{"compound": "Al(C2H5)3 adsorbed on Al-terminated Al3Ta(110) precovered with 5.0 I per nm²", "system": "1.4 nm² cell", "method": "RPBE//rev-vdW-DF2", "remark": "a rough estimate, and no saddle", "E_pen through the adlayer (relative to the gas phase) [eV]": 2.33}
{"compound": "H2* on I-precovered Mo(321), 6.3 I nm⁻²", "system": "1.11 nm² cell", "method": "rev-vdW-DF2", "remark": "a rough estimate, and no saddle", "E_pen through the adlayer (relative to the gas phase) [eV]": 0.38}